{"formula": "Ag3CuIn", "sg": "Pnma", "case": "(1 0 0) surface plane, 10.5 Å thick film", "xc": "r²SCAN+D3(BJ)-ATM", "remark": "doubtful: it includes the strain energy of another functional's geometry", "surface formation energy [J m-2]": 1.30}